Calculated properties

Ti5Zn2Sn (I4/mmm); r2SCAN meta-GGA; bare intraband plasma frequency ħω_p: 3.16 eV; minimum principal-axis bare plasma energy ħω_p,min: 2.35 eV; lowest bulk plasmon energy: 15.58 eV; solar energy absorption of an opaque layer: 43 %; visible transmittance T_vis at a film thickness of 10 nm: 25 %; width of the hyperbolic region: 0.00 eV
Sc2ZrSb3 (I4/mmm); r2SCAN+rVV10; bare intraband plasma frequency ħω_p: 3.79 eV; lowest bulk plasmon energy: 16.09 eV; solar energy absorption of an opaque layer: 55 %; visible transmittance T_vis at a film thickness of 10 nm: 29 %; width of the hyperbolic region: 0.00 eV; average interband dielectric loss factor ε″ over the 800–2500 nm band: 12